Calculated properties

Compound, Case, Functional, Mean Z* of Y [e], Mean Z* of Hf [e], Mean Z* of Zr [e], Mean Z* of O [e], Mean Z* of F [e]
tetragonal (P42/nmc) Hf0.5Zr0.5O2 with Y on 3.12% of the cation sites and F on 1.56% of the anion sites, "stress-free, one quasi-random Zr16Hf15YO63F cell", r2SCAN+rVV10, 3.99, 5.30, 5.39, -2.67, -1.63